DFT results

amorphous InGaZnO4 of low density (5.24 g/cm³), Ga atom (neighbours O at 1.86, 1.88 and 1.88 Å; H at 1.57 Å; nearest metal Zn at 2.94 Å; 1.57 Å from the defect) at an O vacancy holding one H (charge -1; as H on metal; the missing O was bonded to 2 Ga and 2 Zn; nearest metals Ga at 1.8 Å, Zn at 2.5 Å, Ga at 2.9 Å, In at 3.3 Å and Zn at 3.5 Å) by HSE06 ΔSCF on r²SCAN geometries (remark: not checked against measurements; a learned potential made the glass; it may ionize in a larger cell; metals trap two of the electrons, and in HSE06 such forms are almost never as stable as charge +1; includes a lasting rearrangement of the glass; without the cell's charged background, about 0.2 eV higher per unit of positive charge) -> Ga 2p XPS binding energy shift vs. the mean over Ga atoms in the defect-free film -0.20 eV
a-InGaZnO (In:Ga:Zn = 4:2:3), Ga atom (neighbours O at 1.81, 1.83, 1.84 and 1.87 Å; nearest metal Zn at 3.08 Å), pristine, quenched model 3 by HSE06 ΔSCF on r²SCAN geometries (remark: not checked against measurements; a learned potential made the glass) -> Ga 2p XPS binding energy shift vs. the mean over Ga atoms in the defect-free film -0.20 eV
amorphous Ga2O3 (a-Ga2O3), Ga atom (neighbours O at 1.87, 1.88, 1.92, 1.94 and 2.22 Å; nearest metal Ga at 2.81 Å; 2.31 Å from the defect) at an O vacancy (charge +2; the missing O was bonded to 3 Ga; nearest metals Ga at 2.2 Å, Ga at 2.3 Å, Ga at 2.7 Å, Ga at 3.3 Å and Ga at 3.8 Å) by r²SCAN ΔSCF (remark: not checked against measurements; a learned potential made the glass; without the cell's charged background, about 0.2 eV higher per unit of positive charge) -> Ga 2p XPS binding energy shift vs. the mean over Ga atoms in the defect-free film 0.54 eV
amorphous Ga-Zn mixed oxide with a molar Ga-to-Zn ratio of 1:1, Ga atom (with a share of the trapped electrons; neighbours O at 1.87, 1.90 and 1.94 Å; nearest metal Ga at 2.38 Å; 2.24 Å from the defect) at interstitial H (charge -1; as a hydroxyl; nearest metals Ga at 2.2 Å, Ga at 2.4 Å, Zn at 2.4 Å, Zn at 2.6 Å and Zn at 2.7 Å) by r²SCAN ΔSCF (remark: not checked against measurements; a learned potential made the glass; metals trap two of the electrons, and in HSE06 such forms are almost never as stable as charge +1; includes a lasting rearrangement of the glass; without the cell's charged background, about 0.2 eV higher per unit of positive charge) -> Ga 2p XPS binding energy shift vs. the mean over Ga atoms in the defect-free film -0.19 eV
a-InGaZnO (In:Ga:Zn = 1:2:1), Ga atom (neighbours O at 1.82, 1.85, 1.88 and 1.91 Å; nearest metal Ga at 2.74 Å), pristine, quenched model 1 by LAK ΔSCF on r²SCAN geometries (remark: not checked against measurements; a learned potential made the glass) -> Ga 2p XPS binding energy shift vs. the mean over Ga atoms in the defect-free film 0.08 eV
a-InGaZnO (In:Ga:Zn = 1:3:6), Ga atom (neighbours O at 1.75, 1.76 and 1.77 Å; nearest metal Zn at 3.01 Å; 2.41 Å from the defect) at an O vacancy (charge +2; the missing O was bonded to 2 Ga and 2 Zn; nearest metals Zn at 2.4 Å, Ga at 2.4 Å, Zn at 2.5 Å, Ga at 3.0 Å and Zn at 3.1 Å) by HSE06 ΔSCF on r²SCAN geometries (remark: not checked against measurements; a learned potential made the glass; without the cell's charged background, about 0.2 eV higher per unit of positive charge) -> Ga 2p XPS binding energy shift vs. the mean over Ga atoms in the defect-free film 0.93 eV
amorphous In-Ga-Zn oxide (In:Ga:Zn = 1:3:2), Ga atom (neighbours O at 1.80, 1.83 and 1.88 Å; H at 1.63 Å; nearest metal Ga at 3.05 Å; 1.63 Å from the defect) at an O vacancy holding two H (charge 0; as two H on metals; the missing O was bonded to 2 Ga and 1 Zn; nearest metals Ga at 1.9 Å, Ga at 2.0 Å, Zn at 2.2 Å, Ga at 3.1 Å and Ga at 3.2 Å) by HSE06 ΔSCF on r²SCAN geometries (remark: not checked against measurements; a learned potential made the glass) -> Ga 2p XPS binding energy shift vs. the mean over Ga atoms in the defect-free film -0.05 eV
amorphous Ga-Zn oxide (Ga:Zn = 5:1), metal with a share of the trapped electrons at an O vacancy holding one H (charge -1; with two electrons trapped on metals) by r²SCAN ΔSCF (remark: not checked against measurements; a learned potential made the glass; without the cell's charged background, about 0.2 eV higher per unit of positive charge; most sites are probably less stable than at charge +1) -> Ga 2p XPS binding-energy shift from the element's average in the defect-free film (mean over 12 Ga-occupied sites) -0.63 eV, Ga 2p XPS binding-energy shift from the element's average in the defect-free film (lowest of 12 sites occupied by Ga) -0.93 eV, Ga 2p binding energy minus its mean over Ga atoms in the defect-free film, highest of 12 sites where the atom in question is Ga -0.31 eV, mean shift in Ga 2p core-electron binding energy (ΔCEBE) across the 6 sites whose first coordination shell is 3 O, measured from the Ga average in the defect-free film -0.65 eV, Ga 2p core-level binding energy shift relative to the Ga average in the defect-free film, averaged over the 4 sites bonded to 3 O and 1 H -0.52 eV